{"compound": "MgCp2 adsorbed on bare wurtzite ZnO(10-10)", "system": "not dissociated, surface concentration 0.75E14 cm-2", "method": "HSE06-D3//r²SCAN+rVV10", "remark": "not checked against measurements; partly dissociated, with a bond stretched by over 18%", "adsorbate binding energy Eb (more negative = stronger binding) [eV]": -3.28}
{"compound": "adsorbed SiH4 on tetragonal WSi2(112) (Si termination, 16.9 F/nm² preadsorbed)", "system": "surface cell area 1.24 nm²", "method": "rev-vdW-DF2", "remark": "this method missed its lab check on clean surfaces; the surface itself rearranges; the layer has a lower arrangement that the search missed; may include a further rebuilding of the surface", "adsorption energy ΔE_ads (exothermic negative) [eV]": -0.22, "shift in adsorption energy vs. the clean surface (positive if weaker) [eV]": 0.02}
{"compound": "H2 on Cl-precovered (8.2 Cl/nm²) Ru/Si-terminated CsCl-type RuSi(110)", "system": "surface cell area 0.97 nm²", "method": "r²SCAN+rVV10//rev-vdW-DF2", "remark": "the same calculation in rev-vdW-DF2 missed its lab check on clean surfaces; the layer rearranges into a higher form than its reference, and a lower one may exist; the layer has a lower arrangement that the search missed; the search may have missed a lower arrangement of the layer", "adsorption energy ΔE_ads (exothermic negative) [eV]": -0.16, "shift in adsorption energy vs. the clean surface (positive if weaker) [eV]": 0.32}
{"compound": "Si2H6 on the Si-terminated TiSi2(111) slab (Strukturbericht C54, initial F adatom density 15.4 per nm²)", "system": "surface cell area 1.36 nm²", "method": "optB88-vdW//rev-vdW-DF2", "remark": "the same calculation in rev-vdW-DF2 missed its lab check on clean surfaces; the surface itself rearranges; the layer rearranges into a lower form than its reference; it may split as it lands; the layer has a lower arrangement that the search missed; may include a further rebuilding of the surface", "adsorption energy ΔE_ads (exothermic negative) [eV]": -0.45}
{"compound": "MgCp2 adsorbed on α-cristobalite SiO2(101) with 4.9 F per nm²", "system": "not dissociated, surface concentration 0.61E14 cm-2", "method": "rev-vdW-DF2//r²SCAN+rVV10", "remark": "not checked against measurements", "adsorbate binding energy Eb (more negative = stronger binding) [eV]": -0.37}
{"compound": "CH3CH2OH adsorbed on the MeCp-precovered Ru(0001) surface (1.9 MeCp/nm²)", "system": "surface cell area 1.59 nm²", "method": "optB88-vdW//rev-vdW-DF2", "remark": "the same calculation in rev-vdW-DF2 missed its lab check on clean surfaces", "adsorption energy ΔE_ads (exothermic negative) [eV]": -0.82}
{"compound": "(CH3)3CNH2 on CH2CHCHCH2/Mo(110) at a precoverage of 1.8 CH2CHCHCH2/nm²", "system": "surface cell area 1.12 nm²", "method": "r²SCAN+rVV10//rev-vdW-DF2", "remark": "the same calculation in rev-vdW-DF2 missed its lab check on clean surfaces; the layer has a lower arrangement that the search missed", "adsorption energy ΔE_ads (exothermic negative) [eV]": -1.27, "shift in adsorption energy vs. the clean surface (positive if weaker) [eV]": 0.22}
{"compound": "NH2 on bare silicon(111), (2×2) with adatoms and rest atoms", "system": "not dissociated, surface concentration 0.65E14 cm-2", "method": "r²SCAN+rVV10", "remark": "this method missed its lab check; the gap nearly closes, so it's sensitive to the cell and method", "adsorbate binding energy Eb (more negative = stronger binding) [eV]": -3.62}
{"compound": "AlF adsorbed on Al-terminated Ni2Al3(10-11)", "method": "rev-vdW-DF2", "remark": "this method missed its lab check", "adsorption energy ΔE_ads (exothermic negative) [eV]": -2.02, "ΔEf (vs. Al(s), HF(g), H2(g)) [eV]": -1.97}
{"compound": "AsH3 on unpassivated hexagonal La2O3(0001)", "system": "not dissociated, surface concentration 0.83E14 cm-2", "method": "ωB97M-V//r²SCAN+rVV10", "remark": "not checked against measurements", "adsorbate binding energy Eb (more negative = stronger binding) [eV]": -0.38}
{"compound": "(CH3)3CNH2* on Ir(111) with C5H5 preadsorbed at 1.9 nm⁻²", "system": "surface cell area 1.61 nm²", "method": "rev-vdW-DF2", "remark": "this method missed its lab check on clean surfaces; the layer has a lower arrangement that the search missed", "adsorption energy ΔE_ads (exothermic negative) [eV]": -1.33}
{"compound": "CF2 adsorbed on OH/H2O-terminated AlN(0001), 3 OH and 1 H2O per 4 top Al atoms", "system": "not dissociated, surface concentration 1.00E14 cm-2", "method": "r²SCAN+rVV10", "remark": "not checked against measurements; the slab has an unscreened polarization field; the surface is metastable, as it has a lower form; at best metastable, as a reacted form is lower in r2SCAN+rVV10", "adsorbate binding energy Eb (more negative = stronger binding) [eV]": -0.43}
{"compound": "N2 over fluorinated c-Y2O3(111) (bixbyite, 3.1 F_br per nm²)", "system": "not dissociated, surface concentration 0.52E14 cm-2", "method": "HSE06-D3//r²SCAN+rVV10", "remark": "not checked against measurements", "adsorbate binding energy Eb (more negative = stronger binding) [eV]": -0.33}
{"compound": "OH adsorbate on graphite(0001)", "system": "not dissociated, surface concentration 0.77E14 cm-2", "method": "r²SCAN+rVV10", "remark": "not checked against measurements", "adsorbate binding energy Eb (more negative = stronger binding) [eV]": -0.59}
{"compound": "SiMe3(NMe2) adsorbed on bare anatase TiO2(001)", "system": "not dissociated, surface concentration 0.78E14 cm-2", "method": "HSE06-D3//r²SCAN+rVV10", "remark": "not checked against measurements; the clean slab may have lower forms; the real surface's reconstruction is left out", "adsorbate binding energy Eb (more negative = stronger binding) [eV]": -2.24}
{"compound": "Me3In on the clean (100) face of ZrN", "system": "not dissociated, surface concentration 0.73E14 cm-2", "method": "r²SCAN+rVV10", "remark": "this method missed its lab check; at best metastable, as a reacted form is lower in r2SCAN+rVV10", "adsorbate binding energy Eb (more negative = stronger binding) [eV]": -1.89}